First-principles data

## an O vacancy with added N near the interface of amorphous Al2O3 on β-Ga2O3(-201), 1.1 Å into the amorphous Al2O3 from interface 1
DFT-r2SCAN results
remark: one site in one model; the same calculation in HSE06 missed its lab check
E(0/-1) − E$_V$(β-Ga$_2$O$_3$): 2.26 eV